Simulation summary

We ran r²SCAN on an O atom (bonded to 1 In and 2 Ga; 2.96 Å from the defect) at interstitial H (charge -1; as a hydroxyl; nearest metals Ga at 2.4 Å, In at 2.7 Å, In at 2.8 Å, Ga at 3.0 Å and Ga at 3.1 Å) in amorphous indium-gallium oxide (1:1 In:Ga) (remark: not checked against measurements; a learned potential made the glass; it may ionize in a larger cell; metals trap two of the electrons, and in HSE06 such forms are almost never as stable as charge +1; without the cell's charged background, about 0.2 eV higher per unit of positive charge; with the core hole its sign may differ) and found that its initial-state O 1s core-level shift (CLS) from the mean O binding energy in the defect-free film is 0.15 eV and its change in the atom's initial-state O 1s binding energy on introducing the defect is 0.18 eV.
We ran r²SCAN on an O atom (neighbours Ga at 1.81 Å (which has 4 O), Ga at 1.83 Å (4 O), Ga at 2.04 Å (4 O); 2.42 Å from the defect) at an O vacancy holding two H (charge 0; as two H on metals; the missing O was bonded to 1 In and 2 Ga; nearest metals Ga at 2.0 Å, Ga at 2.2 Å, In at 2.3 Å, Ga at 2.8 Å and Ga at 3.5 Å) in amorphous indium-gallium oxide (1:2 In:Ga) (remark: not checked against measurements; a learned potential made the glass; with the core hole its sign may differ) and found that its initial-state O 1s core-level shift (CLS) from the mean O binding energy in the defect-free film is -0.16 eV and its change in the atom's initial-state O 1s binding energy on introducing the defect is -0.51 eV.
We ran r²SCAN on an O atom (bonded to 2 Ga and 1 Zn; 3.85 Å from the defect) at interstitial H (charge -1; as a hydroxyl; nearest metals Ga at 2.5 Å, Zn at 2.7 Å, In at 2.7 Å, Ga at 3.0 Å and In at 3.0 Å) in In-Ga-Zn oxide (amorphous, 1:4:1 metal atomic ratio) (remark: not checked against measurements; a learned potential made the glass; it may ionize in a larger cell; metals trap two of the electrons, and in HSE06 such forms are almost never as stable as charge +1; includes a lasting rearrangement of the glass; without the cell's charged background, about 0.2 eV higher per unit of positive charge; with the core hole its sign may differ) and found that its initial-state O 1s core-level shift (CLS) from the mean O binding energy in the defect-free film is -0.30 eV and its change in the atom's initial-state O 1s binding energy on introducing the defect is 0.01 eV.
We ran r²SCAN on an O atom (bonded to 2 In and 1 Zn; 3.68 Å from the defect) at two interstitial H from a split H2 (charge 0; as one H on metal and a hydroxyl; the metals nearest to either H are In at 1.8 Å, Zn at 2.3 Å, In at 2.6 Å, In at 2.8 Å and In at 3.2 Å) in amorphous indium-zinc oxide (5:1 In:Zn) (remark: not checked against measurements; a learned potential made the glass; with the core hole its sign may differ) and found that its initial-state O 1s core-level shift (CLS) from the mean O binding energy in the defect-free film is 0.03 eV and its change in the atom's initial-state O 1s binding energy on introducing the defect is 0.06 eV.
We ran r²SCAN on an O atom (bonded to 2 Ga and 2 Zn; to 2 Ga and 1 Zn without the defect; 3.76 Å from the defect) at interstitial H (charge +1; as a hydroxyl; nearest metals Zn at 2.3 Å, Ga at 2.4 Å, Zn at 2.5 Å, Ga at 2.6 Å and Zn at 3.1 Å) in In-Ga-Zn oxide (amorphous, 1:1:4 metal atomic ratio) (remark: not checked against measurements; a learned potential made the glass; includes a lasting rearrangement of the glass; without the cell's charged background, about 0.2 eV higher per unit of positive charge; with the core hole its sign may differ) and found that its initial-state O 1s core-level shift (CLS) from the mean O binding energy in the defect-free film is 0.39 eV and its change in the atom's initial-state O 1s binding energy on introducing the defect is 0.02 eV.
We ran r²SCAN on an O atom (bonded to 3 In; 3.70 Å from the defect) at an O vacancy (charge +2; the missing O was bonded to 2 In and 2 Zn; nearest metals Zn at 2.1 Å, Zn at 2.3 Å, In at 2.4 Å, In at 2.4 Å and Zn at 2.8 Å) in amorphous indium-zinc oxide (1:2 In:Zn) (remark: not checked against measurements; a learned potential made the glass; includes a lasting rearrangement of the glass; without the cell's charged background, about 0.2 eV higher per unit of positive charge; with the core hole its sign may differ) and found that its initial-state O 1s core-level shift (CLS) from the mean O binding energy in the defect-free film is -0.40 eV and its change in the atom's initial-state O 1s binding energy on introducing the defect is 0.08 eV.
When an O atom (bonded to 2 In, 1 Ga and 1 Zn; 3.89 Å from the defect) at an O vacancy holding one H (charge -1; as H on metal; the missing O was bonded to 2 In and 1 Zn; nearest metals In at 1.8 Å, In at 1.9 Å, Zn at 2.2 Å, Ga at 2.8 Å and Ga at 3.0 Å) in amorphous form of InGaZnO₄ is calculated with r²SCAN (remark: not checked against measurements; a learned potential made the glass; the structure isn't a minimum in HSE06; it may ionize in a larger cell; metals trap two of the electrons, and in HSE06 such forms are almost never as stable as charge +1; without the cell's charged background, about 0.2 eV higher per unit of positive charge; with the core hole its sign may differ), the initial-state O 1s core-level shift (CLS) from the mean O binding energy in the defect-free film is -0.38 eV and the change in the atom's initial-state O 1s binding energy on introducing the defect is -0.05 eV.
We ran r²SCAN on an O atom (neighbours Ga at 1.90 Å (which has 4 O), In at 2.28 Å (5 O), In at 2.34 Å (6 O), In at 2.35 Å (5 O); 2.48 Å from the defect) at an O vacancy (charge 0; the missing O was bonded to 4 In; nearest metals In at 1.7 Å, In at 2.1 Å, In at 2.1 Å, In at 2.3 Å and Ga at 3.3 Å) in amorphous In-Ga-Zn oxide (In:Ga:Zn = 3:2:1) (remark: not checked against measurements; a learned potential made the glass; with the core hole its sign may differ) and found that its initial-state O 1s core-level shift (CLS) from the mean O binding energy in the defect-free film is 0.16 eV and its change in the atom's initial-state O 1s binding energy on introducing the defect is 0.60 eV.